Crystal  System  Functional  Remark  Charge state stable throughout the band gap of amorphous InGa$_{3}$Zn$_{2}$O$_{8}$ [e]
interstitial H near the interface of amorphous HfO2 on amorphous InGa3Zn2O8  0.9 Å into the amorphous InGa3Zn2O8 from interface 1, bonded to 1 O at charge +1, bonded to 1 O at charge -1  TASK  one site in one model; shallow levels aren't counted  1
an O vacancy near the interface of amorphous Al2O3 on amorphous InGa3Zn2O8  3.1 Å into the amorphous Al2O3 from interface 2, at a site bonded to 3 Al  DFT-r2SCAN  one site in one model; shallow levels aren't counted; a lower structure may be missing  2